Task: estimate the r2SCAN result for tetragonal La-Au compound LaAu$_4$ (I4/mmm).
Answer: volume 22 Å³ per atom

Task: estimate the HISS+SOC result for cubic Ti-Ta-Nb compound TiTaNb$_2$ (F$\bar{4}$3m).
Answer: volume 18 Å³ per atom

Task: estimate the r2SCAN result for CdZnSSe (R3m) (-3% uniaxial strain along [0001]).
Answer: volume 24 Å³ per atom

Task: estimate the r2SCAN result for trigonal NaTlAu$_2$Te$_2$ (sodium thallium gold telluride) (P$\bar{3}$m1).
Answer: volume 28 Å³ per atom

Q: What does OFR2 give for tetragonal Y-Ru-Al compound Y$_2$RuAl (P4/mmm)?
A: The volume is 21 Å³ per atom.

Task: estimate the HISS result for tetragonal BeHg$_3$S$_4$ (beryllium mercury sulfide) (I$\bar{4}$2m) ((001) in-plane biaxial strain of +0.5%).
Answer: volume 22 Å³ per atom

Task: estimate the PBEsol result for MgCd2Te3 (Cmc21) (-0.75% uniaxial strain along [001]).
Answer: volume 34 Å³ per atom

Q: What does GFN1-xTB (tight binding) give for orthorhombic Al$_3$PAs$_2$ (Pmm2)?
A: The volume is 22 Å³ per atom.

Q: What does r2SCAN give for orthorhombic AlGa$_4$P$_2$N$_2$Sb (Imm2)?
A: The volume is 17 Å³ per atom.

Q: What does HSE06 give for trigonal LiLuS$_2$ (lithium lutetium sulfide) (P$\bar{3}$m1)?
A: The volume is 20 Å³ per atom.

Task: estimate the LDA result for Ag2Zn3Al3 (R32).
Answer: volume 15 Å³ per atom

Q: What does MS0 give for tetragonal Ta-Ru compound Ta$_2$Ru (I4/mmm)?
A: The volume is 16 Å³ per atom.